First-principles data

B3LYP-D4/C-PCM with no outer waters gives aqueous [Co(OH)(H2O)5]²⁺ (octahedral, singlet) a d(Co–OH) of 1.832 Å, a distance from Co to the nearest coordinated water oxygen of 1.922 Å and a longest Co–water bond distance of 1.983 Å.